- MoTaSi (space group Pnma): SevenNet-l3i5 (machine-learned potential) heat of formation -0.5 eV/atom
- ordered GaP0.4As0.6 (space group Imm2): PET-OMAD-S+D3(BJ) (machine-learned potential) heat of formation -0.3 eV/atom
- AuAg2In (space group I-4m2): r2SCAN+rVV10+SOC (remark: doubtful: it includes the strain energy of another functional's geometry) heat of formation -0.1 eV/atom
- alpha-UNa2O4: DFT (r2SCAN) heat of formation -2.8 eV/atom [lab value: formation enthalpy -1892.4 kJ/mol (α, 298.15 K, solution calorimetry)]
- Hf2NiSi2 (space group C2/m): SevenNet-0 (machine-learned potential) heat of formation -0.9 eV/atom
- ordered InP0.25As0.25Sb0.5 (space group Amm2): OFR2 heat of formation -0.2 eV/atom
- GaInBSb3 (space group Imm2): PET-MAD-S 1.6 (machine-learned potential) heat of formation 0.1 eV/atom
- Sn2InNi8 (space group Immm): DFT-PBEsol heat of formation -0.1 eV/atom
- Zr3N2 (space group R-3c): hybrid DFT (HSE06) (remark: doubtful: it includes the strain energy of another functional's geometry) heat of formation -1.6 eV/atom
- Ba3P2S8 (space group P-3m1): SG4 (remark: doubtful: it includes the strain energy of another functional's geometry) heat of formation -1.3 eV/atom
- Nb2AgCuCs4S8 (space group F222): hybrid DFT (HSE06) heat of formation -1.2 eV/atom
- Pd4Rh (space group R-3m): PET-OMat-S (machine-learned potential) heat of formation 0.0 eV/atom
- Ba4C2N4Br2ICl (space group P1): PET-MAD-S 1.6 (machine-learned potential) heat of formation -1.7 eV/atom
- PdF4 (space group Cmce), 2D form, 1 layer: HSE06+D3(BJ) (remark: doubtful: it includes the strain energy of another functional's geometry) heat of formation -1.0 eV/atom
- SnMo4V (space group Cmmm): DFT (r2SCAN) heat of formation 0.1 eV/atom
- AgBF5 (space group P4/n): DFT (r2SCAN) heat of formation -2.3 eV/atom
- RhIrMg4Ge2 (space group P-6m2): DFT-PBEsol heat of formation -0.5 eV/atom
- Nb2W3Si3C8 (space group P3m1): SevenNet-l3i5 (machine-learned potential) heat of formation 0.2 eV/atom
- ordered Mg0.5Zn0.5Sc (space group Fm-3m): DFT-PBEsol heat of formation -0.2 eV/atom
- W3P2N (space group P-62c): RPA@r2SCAN heat of formation 0.0 eV/atom
- Ga4Pd2RhBa (space group R-3m): DFT (r2SCAN) heat of formation -0.6 eV/atom
- Pd2NiSn4 (space group R-3m): PET-OMat-S (machine-learned potential) heat of formation -0.3 eV/atom
- NdAuSb2 (space group P4/nmm): BEEF-vdW (remark: doubtful: it includes the strain energy of another functional's geometry) heat of formation -0.7 eV/atom
- HgCaO2 (space group P6_3/mmc): hybrid DFT (HSE06) heat of formation -1.8 eV/atom
- FeCo4NiPd2 (space group Cm): DFT-PBEsol heat of formation 0.1 eV/atom
- NiBa2Ge (space group R3m): WC (remark: doubtful: it includes the strain energy of another functional's geometry) heat of formation -0.4 eV/atom
- CuMoTi2 (space group P4/mmm): DFT (r2SCAN) heat of formation -0.1 eV/atom
- SnTiLaO6 (space group I-4): SCAN (remark: doubtful: it includes the strain energy of another functional's geometry) heat of formation -2.6 eV/atom
- Ta4Cr3WN4 (space group I4mm): MACE-MPA-0 (machine-learned potential) heat of formation -0.8 eV/atom
- BaYAgSSe2 (space group Cmcm): MS0 (remark: doubtful: it includes the strain energy of another functional's geometry) heat of formation -1.7 eV/atom
- Ga8Te3Se5 (space group P3m1): MACE-MPA-0+D3(BJ) (machine-learned potential) heat of formation -0.5 eV/atom
- Ba2GeBi2 (space group C2/m): DFT-PBEsol heat of formation -0.7 eV/atom